Computed values

| Compound | Symmetry | System | Method | Remark | Defect formation enthalpy with the Fermi energy at midgap [eV] |
|---|---|---|---|---|---|
| La3YO6 | R-3 | Zr_{Y} center, 3a site (0, 0, 0), most favorable growth conditions for the defect | r²SCAN with HSE06 band edges | further charges may be stable | -1.66 |
| Al2SbAs | I-42d | H_{i} center, optimal growth conditions for forming the defect | r²SCAN+rVV10 with HSE06 band edges | - | 1.58 |
| SrCa5S6 | C2/m | Li on Sr's site, in the growth that favours it most | r²SCAN with HSE06 band edges | - | 0.14 |
| tetragonal Sr2ZnMoO6 | - | V_{O} center, Wyckoff position 8h (0.22, 0.3, 0), at the chemical potential limit most favourable to the defect | r²SCAN with HSE06 band edges | further charges may be stable | -1.48 |
| Rb4ThMo4O16 | C2/c | V_{Rb} center, Wyckoff position 8f (0.23, 0.25, 0.65), at the chemical potential limit most favorable to the defect | r²SCAN with HSE06 band edges | - | 0.86 |
| InSb2S4Cl | C2/m | Sb vacancy, site 4i at 0.45 0 0.22, in the growth that favours it most | r²SCAN+rVV10 with HSE06 band edges | - | 0.75 |
| β-Si3N4 | - | B_{Si} center, optimal growth conditions for forming the defect | r²SCAN with HSE06 band edges | - | 1.25 |
| La2O2(O2) | C2/m | N_{O} center, 4i site, fractional coordinates 0.43, 0, 0.57, in equilibrium with the competing phases the host would decompose into | r²SCAN with HSE06 band edges | - | 3.39 |